Calculations on rhombohedral Cd7 S3 Te4 in No. 160 with PBEsol+D3 yield an energy of formation of -0.40 eV/atom.
With PBEsol, we obtain for CsLi3S2 in P-4m2 a hole mass (harmonic mean over directions) of 1.205 m_e.
Calculations on orthorhombic Co4 Ge4 Nb3 in No. 71 with optB86b-vdW yield a density of states within about 0.4 eV of the Fermi level of 0.713 states/eV per atom.
With PET-OMat-S (machine-learned potential), we obtain for trigonal Mn3 Nb1 Zn8 in No. 156 a bulk modulus of 89 GPa.
Calculations on tetragonal Co3 Cu2 Ni1 Pd2 in No. 115 with MACE-MPA-0 (machine-learned potential) yield a volume of 12.4 Å³/atom.
With PBEsol, we obtain for tetragonal Co4 Ge6 Ta1 in No. 121 (lattice parameters set to HfCo₄Ge₆ values) (remark: doubtful: the average over energy may be far from the value at the Fermi level itself, and can even change the other way) a density of states within about 0.4 eV of the Fermi level of 0.568 states/eV per atom.
With PBEsol+DMFT, we obtain for orthorhombic As1 Sc1 Ti2 in No. 63 a largest lasting moment of a d shell in the paramagnet of 0.285 μB, a largest instantaneous moment of a d shell of 1.684 μB and a mass enhancement of the quasiparticles of 1.203.
With r2SCAN, we obtain for cubic Cu3 Ge1 in No. 221 ([001]–[110] shear strain: +0.75%) a mean distance to the nearest neighbour of 2.591 Å, a shortest distance from Ge to its first shell of neighbours of 2.591 Å and a longest distance from Ge to its first shell of neighbours of 2.605 Å.